Computed values

crystal & symmetry & system & method & calculated smallest direct gap [eV] \\
\hline
CsLuZr2O6 & Amm2 & at 1.5 GPa & B3LYP & 6.018 \\
WSTe & R3m & +2.25% shear, axes [0001] and [1-100] & PBE0@PBE & 2.775 \\
PtS2 & P-3m1 & -0.8% uniaxial strain along [1-100] & PBE0 & 1.992 \\
Na2HCl & R-3m & +1% biaxial strain in the (10-10) plane, other dimensions held & HSE06@PBE & 5.056 \\